compound & system & method & remark & d(Rh–C) at the transition state for the bond being cleaved [Å] & magnitude of the imaginary vibrational wavenumber at the saddle point, slab kept rigid [cm⁻¹] & transition-state net Bader charge of the adsorbate [e] & zero-point energy correction to the forward activation energy [eV] \\
\hline
reaction Rh(hfac)(CO)$_{2}$* → Rh(hfac)(CO)* + CO* on Rh(111) precovered with 7.6 O per nm² & 1.57 nm² cell, hfac: hexafluoroacetylacetonate & rev-vdW-DF2 & the layer has a lower arrangement that the search missed; the layer rearranges into a higher form than its reference, and a lower one may exist; the search may have missed a lower arrangement of the layer & 2.76 & 193 & -0.12 & -0.03 \\